KHBrI in Pm by RPA@r2SCAN => formation enthalpy -1.0 eV/atom
STeTi in P-6m2, external pressure of 6 GPa by r2SCAN+D3(BJ) => cell volume per atom 20 Å3/atom
In2AlBAs4 in Amm2 by r²SCAN => cell volume per atom 23 Å3/atom
PtSi2Zr2 in Immm by r²SCAN => cell volume per atom 17 Å3/atom
Ta3Al5 in Cmmm by DFT-LDA => formation enthalpy -0.2 eV/atom
KO3Ta in Pm-3m, +3.6% [001]/[110] shear strain by PET-OMat-S (machine-learned potential) => frequency of the lowest Γ-point optical mode (negative values denote imaginary frequencies) -56.04 1/cm
KClF6 in R-3 by GGA-PBEsol => elastic constant C44 6.32 GPa, Poisson's ratio (Hill) 0.297, polycrystalline longitudinal sound velocity 2.842 km s⁻¹, transverse elastic wave velocity in the polycrystal 1.528 km s⁻¹, θ_D from the mean sound velocity 207.2 K
AlGaNP in R3m, external pressure of 2 GPa by HSE => cell volume per atom 15 Å3/atom